First-principles data

Compound & Case & Functional & Remark & Shortest bond from adsorbate In to surface Rh [angstrom] & Shortest bond from adsorbate Cl to surface Rh [angstrom] & Maximum adsorption-induced In–Cl bond length change [angstrom] \\
\hline
Rh(111) with adsorbed InCl3 and no other surface species or termination layer & coverage 1.01 per nm², intact & r²SCAN+rVV10 & at best metastable, as a reacted form is lower in r2SCAN+rVV10 & 2.70 & 2.44 & 0.361 \\